- hydrogenated amorphous silicon nitride (SiN:H) with 20% H (modelled as Si44N62H26), one H2O molecule, at one cell's lowest site, centred 2.13 Å from the nearest atom of the undisturbed glass, closest contact H to N 1.90 Å: PBE0-D3(BJ) on r²SCAN+rVV10 geometries (remark: not checked against measurements; the glass is a bond-switching model; for the intact gas, which may also react with the glass) solution energy (from the free gas, negative if bound) -0.86 eV
- a-SiCN:H with 39 at.% H (modeled as Si36N22C28H54), one HF molecule, at one cell's lowest site, centred 2.23 Å from the nearest atom of the undisturbed glass, closest contact H to N 1.54 Å, at rest: r²SCAN+rVV10 (remark: the glass is a bond-switching model; for the intact gas, which may also react with the glass) Bader charge of the molecule -0.10 e, bond length in the molecule 1.009 Å, largest displacement of an atom of the glass 0.41 Å, strain energy of the glass 0.09 eV
- Si(100)-(2×1) with every dimer capped by one OH and one H, the OH groups aligned on one side of the row, O atom (in OH; bonded to H, and to Si of the surface; donating an H bond to O) of reacted H2O2 (split into 2 × OH (on Si)), coverage 0.85 per nm²: PBEsol ΔSCF on r²SCAN+rVV10 geometries (remark: other products may be lower) core-level O 1s binding energy (from the vacuum level of the adsorbate-free surface, calibrated to one measured line) 536.57 eV
- gaseous Nb(O)Me2, name: dimethyloxoniobium: binary-encounter-Bethe (BEB) theory on Hartree-Fock orbitals with an ωB97M-V threshold (remark: not checked against measurements; Hartree-Fock's electronic state may differ from DFT's) total electron-impact ionization cross section at 50 eV 11.3 Å², total electron-impact ionization cross section at 70 eV 12.0 Å², total electron-impact ionization cross section at 100 eV 11.8 Å², total electron-impact ionization cross section at 200 eV 9.45 Å², total electron-impact ionization cross section at 500 eV 5.61 Å², total electron-impact ionization cross section at 1000 eV 3.42 Å²
- gaseous MoOBr2: PBE0-D3(BJ) Mo-Br distance (centre to ligand) 2.412 Å, Mo-O distance (centre to ligand) 1.64 Å, intrinsic atomic orbital charge on the central Mo 1.18 e, Bader charge on the central Mo 1.78 e
- a-Ta2O5 (4.7 OH/nm²), reaction O-[C5H13O2Si]* + Ru(EtCp)2 → O-Ru(EtCp)* + [C5H13O2Si]EtCp (Ru(EtCp)2 = bis(ethylcyclopentadienyl)ruthenium) at a full inhibitor layer of trimethoxy(propyl)silane (bound by Si(nPr)(OMe)3 + H* → SiC5H13O2* + CH4O; 1.6 per nm²), 1.27 nm² cell, gas at 10 Pa: transition-state theory on r²SCAN+rVV10 (remark: not checked against measurements; a higher saddle may lie on the way; from a constrained structure, not a true saddle; one patch of a glass that a learned potential made; the products lie above the transition state; the slab has a lower form; with estimated vibrations) log10 of the net rate per site in s⁻¹, ignoring competing reactions (150 °C) -46.1, log10 of the net rate per site in s⁻¹, ignoring competing reactions (250 °C) -36.5, log10 of the net rate per site in s⁻¹, ignoring competing reactions (350 °C) -30.4
- wurtzite-type Al0.75Y0.25N(0001) capacitor with Si-terminated NiSi2(111) electrodes at zero bias, 8 cation planes thick, ordered alloy with zigzag chains of the rarer cation, fluorite-type NiSi2 strained to fit the film, abrupt single-domain model, planes counted from the interface that the polarization points away from: r²SCAN+rVV10 (remark: not checked against measurements) mean cation Bader charge in cation plane 7 2.28 e, mean cation Bader charge in cation plane 8 2.17 e
- initially bare diamond(100), with symmetric dimers (2×1), after adsorbing 19.8 F per nm², removal of one surface atom as CF2(g), 1.01 nm² cell: rev-vdW-DF2//r²SCAN+rVV10 (remark: not checked against measurements; a rebuilt layer, which a real surface needn't reach; an upper bound; r2SCAN+rVV10's magnetism here may be an artefact; this coverage is unstable against its neighbours, or a lower structure was missed) removal energy (at the easiest site found, with any ligands taken from the surface) 1.01 eV
- NaAuSn (Pnma), r2SCAN structure, axes b < a < c: LAK ballistic conductance per area (across the (001) plane) 0.299 ×10¹⁵ S/m², ballistic conductance per area (across the (100) plane) 0.224 ×10¹⁵ S/m², ballistic conductance per area (across the (010) plane) 0.340 ×10¹⁵ S/m², ballistic conductance per area (across the (110) plane) 0.310 ×10¹⁵ S/m², ballistic conductance per area (across the (101) plane) 0.276 ×10¹⁵ S/m², ballistic conductance per area (across the (011) plane) 0.337 ×10¹⁵ S/m²
- gas-phase reaction SiF3(OiPr) → SiF3 + OiPr: r²SCAN-D4//PBE0-D3(BJ) (remark: not checked against measurements) bond dissociation enthalpy at 298 K 499.6 kJ/mol
- low-density non-crystalline InGaZnO4 (mass density 5.24 g/cm³), O atom (bonded to 1 In, 1 Ga and 1 Zn; 3.55 Å from the defect) at an O vacancy (charge 0; the missing O was bonded to 2 Ga and 1 Zn; nearest metals Ga at 1.5 Å, Ga at 1.6 Å, Zn at 1.9 Å, Zn at 3.1 Å and Ga at 3.7 Å): LAK on r²SCAN geometries (remark: such values missed their lab check; a learned potential made the glass) quadrupole coupling C_Q of ¹⁷O 4.38 MHz
- (01-12) InF3, reaction In(NMe2)* + F* + Ga(NMe2)3(g) → In(NMe2)2* + GaF(NMe2)2(g) at a top In atom (originally bonded to 6 F), 1.17 nm² cell: r²SCAN+rVV10 (remark: not checked against measurements) reaction energy of the ligand's uptake 0.10 eV